Y3Ag2Al in P4/mmm / optB88-vdW / density of states within about 0.4 eV of the Fermi level 0.777 states/eV per atom
Ti6PdSn in Pm-3, neutral Sn vacancy, 32-atom cell, from the pure elements / GGA-PBEsol / formation energy 4.10 eV
tetragonal FePt₂Ni in I4̄m2, (100) surface, 3.7 Å film / EAM (force field) / surface energy 2.69 J/m2
tetragonal HfZr₆In in P4/mmm, neutral In self-interstitial (Inᵢ), 32-atom cell / TM / density of states within about 0.4 eV of the Fermi level 1.157 states/eV per atom
orthorhombic MgHfTiO₅ in Cmc2₁ / r²SCAN / median energy of the optical transitions 8.110 eV
Ta4V2C3 in P3m1, neutral V interstitial, 36-atom cell / r²SCAN / largest shift of a host atom 1.135 Å
Hf2TiSe2Te4, sheet / r²SCAN / lattice constant a 3.856 Å / lattice constant b 20.05 Å / height between the outermost atoms 3.620 Å
monoclinic Rb₂CaZn₂Se₂S₂ in Cm / r²SCAN+D4 / static dielectric constant 9.2